r2SCAN run on HfB2 in P6/mmm, V migration by the vacancy mechanism, on Hf's site, paired with a vacancy of Hf finished: Bader charge of V (at the transition state) = 1.03 e, magnetic moment of V (at the transition state) = 0 μB, relaxation volume (at the transition state) = -1.5 Å³, shortest V-B distance (at the transition state) = 2.33 Å, shortest V-Hf distance (at the transition state) = 2.56 Å
r2SCAN+rVV10 run on V adatom on a free-standing GaS monolayer containing a single top-layer S vacancy, relaxed adsorption geometry, approach from above finished: Bader charge of V = 0.91 e, Hirshfeld moment of V = 2.83 μB, net spin moment = 3 μB, shortest V-Ga distance = 2.50 Å, shortest V-S distance = 2.51 Å
r2SCAN on r2SCAN+rVV10 geometries run on Si(100)-(2×1) with the dangling bond of every dimer atom saturated by one H, V atom (in C6H14O3V; bonded to 3 O, and to Si of the surface) of the adsorbed product of the step Si-H* + VO(OiPr)3 → Si-VO(OiPr)2* + iPrOH, surface coverage 0.85 nm⁻² (remark: the product may have lower forms; less sure, as electrons probably drifted into a level that the hole pulls down) finished: Bader charge of V (with the core hole, counting its charge) = 1.50 e, adsorbate's gain of Bader electrons with the core hole (which overstates the charge transfer) = 0.69